First-principles data

Ti adatom defect on a suspended 1T-PtS2 monolayer | dielectric-dependent range-separated hybrid r2SCAN | lowest-energy charge state for a mid-gap Fermi level 0.00 e | upper end of the range of stable charges 2 e | most negative thermodynamically stable charge -1 e